Simulation summary

Task: estimate the optB88-vdW//r2SCAN+rVV10 result for the reaction O-H* + Ru(PhEt)(Et-chd) → O-Ru(PhEt)(Et-chd·H)* (Ru(PhEt)(Et-chd) = (1-ethyl-1,4-cyclohexadiene)(ethylbenzene)ruthenium) on O-covered TiN(111) (1 ML O in the sites the next N layer would occupy), 1/3 of the O carrying H (simulation cell cross-section 0.93 nm²) (remark: not checked against measurements).
Answer: reaction energy to the adsorbed products, relative to the separated reactants -0.87 eV

Task: estimate the r2SCAN+rVV10 result for the reaction O-H* + Ir(MeCp)(chd) → O-Ir(MeCp)(chd·H)* (Ir(MeCp)(chd) = (1,3-cyclohexadiene)(methylcyclopentadienyl)iridium) on amorphous SiO2 with 4.1 OH/nm² (simulation cell cross-section 1.45 nm²) (remark: not checked against measurements; one patch of a glass that a learned potential made; the slab has a lower form).
Answer: reaction energy to the adsorbed products, relative to the separated reactants -1.03 eV

Task: estimate the rev-vdW-DF2//r2SCAN+rVV10 result for the reaction HfCl4 → HfCl3* + Cl* at a full inhibitor layer of FC6H4NH2 (bound by FC6H4NH2 + OH* → C6H5NF* + H2O; 3.3 per nm²) on amorphous HfO2 with 6.7 OH/nm² (simulation cell cross-section 1.19 nm²) (remark: not checked against measurements; one patch of a glass that a learned potential made).
Answer: reaction energy to the adsorbed products, relative to the separated reactants -1.27 eV

Q: What does r2SCAN+rVV10 give for the reaction C2H5S2* → C2H5S* + S* at a full inhibitor layer of 1,2-ethanedithiol (bound by ethanedithiol → C2H5S2* + ½ H2; 6.1 per nm²) on Cu(111) (clean surface) (simulation cell cross-section 1.48 nm²) (remark: this method missed its lab check on layers' densities and losses; the products may lie far above their lowest places)?
A: The reaction energy with products adsorbed is 0.80 eV.

Q: What does optB88-vdW//r2SCAN+rVV10 give for the reaction [C3H4F3S]* + HfCl4 → Cl* + [C3H4F3S]HfCl3 at a full inhibitor layer of CF3C2H4SH (bound by CF3C2H4SH → C3H4SF3* + ½ H2; 6.1 per nm²), less one molecule per cell, on W(110) (clean surface) (simulation cell cross-section 1.48 nm²) (remark: not checked against measurements; the reference layer relaxed to a lower form)?
A: The reaction energy to the adsorbed products, relative to the separated reactants is 0.45 eV and the E(separated products) − E(separated reactants) is 1.27 eV.